Calculated properties

## nitrogen substituting for oxygen together with added hydrogen near the amorphous SiO2/amorphous InGaZnO4 interface, in the amorphous SiO2, 1.3 Å away from interface 1
HSE06 hybrid DFT results
remark: one site in one model; not checked against measurements
energy of reaction for passivation, atoms referenced to H2 molecules, Fermi energy at midgap of a-InGaZnO4 (negative = exothermic): -2.76 eV

## substitutional O on the C site with added H near the SiO2/4H-SiC{0001} interface, 4.2 Å inside 4H-SiC from interface 1, SiO2/4H-SiC on the (0001) Si face
r2SCAN meta-GGA results
remark: one site in one model; not checked against measurements
passivation reaction energy referenced to H2 molecules, with the Fermi level at midgap of 4H-SiC (negative = exothermic): 0.03 eV

## nitrogen substituting for oxygen together with added hydrogen near the amorphous Al2O3/amorphous InGaZnO4 interface, in the amorphous InGaZnO4, 6.5 Å away from interface 1
r2SCAN meta-GGA results
remark: one site in one model; includes a wider rearrangement of the stack; an unsure charge correction; its depth differs with its charge; the passivant doesn't stay bonded at the defect; not checked against measurements
energy of reaction for passivation, atoms referenced to H2 molecules, Fermi energy at midgap of a-InGaZnO4 (negative = exothermic): -0.89 eV

## Si vacancy with 4 extra H atoms near the SiO2/Si(001) interface in model 2, located in Si, interface 1 at a distance of 2.7 Å
r2SCAN meta-GGA results
remark: one site in one model; includes a wider rearrangement of the stack; not checked against measurements
energy of passivation with H2 molecules as the source or sink of atoms (E_F midway between the Si VBM and CBM, negative if exothermic): -1.76 eV

## near-interface O vacancy complexed with 2 H atoms at Al2O3/Al0.25Ga0.75N(0001), Al0.25Ga0.75N(0001)/a-Al2O3, Ga face, interface 1, distance 0.8 Å into a-Al2O3
r2SCAN meta-GGA results
remark: one site in one model; a nearby site is lower; a lower state of another sort isn't counted; a lower structure may be missing; not checked against measurements
final-minus-initial energy of the passivation reaction, exchanging atoms with molecular H2, at E_F = E_v + E_g/2 of Al0.25Ga0.75N: -0.20 eV

## B_Si–H complex near the Si(001)/Si4O5N2 interface, located in Si, interface 1 at a distance of 1.1 Å
HISS results
remark: one site in one model; not checked against measurements
energy of passivation with H2 molecules as the source or sink of atoms (E_F midway between the Si VBM and CBM, negative if exothermic): -1.02 eV

## a regular Si-Si bond with added H near the interface of SiO2 on Si0.5Ge0.5(001) strained to Si, 1.6 Å into the Si0.5Ge0.5 from interface 1
HSE06 hybrid DFT results
remark: one site in one model; its depth differs with its charge; not checked against measurements
final-minus-initial energy of the passivation reaction, exchanging atoms with molecular H2, at E_F = E_v + E_g/2 of Si0.5Ge0.5: 1.26 eV

## near-interface Si dangling bond (three N neighbours) with an extra H, Si3N4 on polar-face Al0.25Ga0.75N, Al0.25Ga0.75N(000-1)/a-Si3N4, N face, interface 2, distance 5.1 Å into a-Si3N4
HSE06 hybrid DFT results
remark: one site in one model; a lower structure may be missing; not checked against measurements
final-minus-initial energy of the passivation reaction, exchanging atoms with molecular H2, at E_F = E_v + E_g/2 of Al0.25Ga0.75N: -1.73 eV